Calculated properties

Calculations on monoclinic RhMgCa3 [C2/m] with DFT (r2SCAN) yield a lightness in the CIE L*a*b* color space of 80, a CIELAB red-green coordinate a* of 1, a colour coordinate b* of 3 and a C* of 3. With DFT (r2SCAN), we obtain for orthorhombic ZnCu8Ge2 [Immm] a lightness in the CIE L*a*b* color space of 84, a CIELAB red-green coordinate a* of 8, a colour coordinate b* of 15 and a C* of 17. Calculations on cubic Ta3Zr3N [Fd-3m] with DFT (r2SCAN) yield a lightness in the CIE L*a*b* color space of 78, a CIELAB red-green coordinate a* of 1, a colour coordinate b* of -3 and a C* of 3. With DFT (r2SCAN), we obtain for tetragonal SnPd14Sb [P4/mmm] a lightness in the CIE L*a*b* color space of 82, a CIELAB red-green coordinate a* of 1, a colour coordinate b* of 2 and a C* of 3. Calculations on orthorhombic Ag5SrSe4 [Immm] with DFT (r2SCAN) yield a lightness in the CIE L*a*b* color space of 53, a CIELAB red-green coordinate a* of -4, a colour coordinate b* of -3 and a C* of 5. Calculations on tetragonal CuHfGe2 [P4/nmm] with DFT (r2SCAN) yield a lightness in the CIE L*a*b* color space of 79, a CIELAB red-green coordinate a* of -3, a colour coordinate b* of 6 and a C* of 7. Calculations on tetragonal IrRh4 [I4/m] with DFT (r2SCAN) yield a lightness in the CIE L*a*b* color space of 92, a CIELAB red-green coordinate a* of -1, a colour coordinate b* of 3 and a C* of 3. With DFT (r2SCAN), we obtain for monoclinic Ru2MgLa6 [C2/m] a lightness in the CIE L*a*b* color space of 80, a CIELAB red-green coordinate a* of -1, a colour coordinate b* of 1 and a C* of 1. Calculations on tetragonal SnAgTi2 [P4/mmm] with DFT (r2SCAN) yield a lightness in the CIE L*a*b* color space of 76, a CIELAB red-green coordinate a* of 0.00, a colour coordinate b* of 2 and a C* of 2. With DFT (r2SCAN), we obtain for Y2Pd5Ag [I4/mmm] a lightness in the CIE L*a*b* color space of 79, a CIELAB red-green coordinate a* of -2, a colour coordinate b* of -2 and a C* of 3. Calculations on Sc2MgHfN [P4/mmm] with DFT (r2SCAN) yield a lightness in the CIE L*a*b* color space of 75, a CIELAB red-green coordinate a* of -3, a colour coordinate b* of 0.00 and a C* of 3. With DFT (r2SCAN), we obtain for rhombohedral AlRu4Ti3 [R-3m] a lightness in the CIE L*a*b* color space of 81, a CIELAB red-green coordinate a* of 0.00, a colour coordinate b* of -1 and a C* of 1. With DFT (r2SCAN), we obtain for La2AuZn2 [C2/m] a lightness in the CIE L*a*b* color space of 82, a CIELAB red-green coordinate a* of -1, a colour coordinate b* of 7 and a C* of 7. With DFT (r2SCAN), we obtain for Zr2TaC3 [Pnma] a lightness in the CIE L*a*b* color space of 65, a CIELAB red-green coordinate a* of -4, a colour coordinate b* of -5 and a C* of 7. With r2SCAN+rVV10, we obtain for tetragonal InY5Se4 [I4/m] a lightness in the CIE L*a*b* color space of 68, a CIELAB red-green coordinate a* of 1, a colour coordinate b* of 4 and a C* of 4. With DFT (r2SCAN), we obtain for rhombohedral AlAu4Ag2Ca [R-3m] a lightness in the CIE L*a*b* color space of 90, a CIELAB red-green coordinate a* of -2, a colour coordinate b* of 5 and a C* of 5.